Computed values

With r2SCAN, we obtain for tetragonal Li5EuPb2 [No. 123] an elastic shear modulus of 24 GPa and an E-modulus of 57 GPa.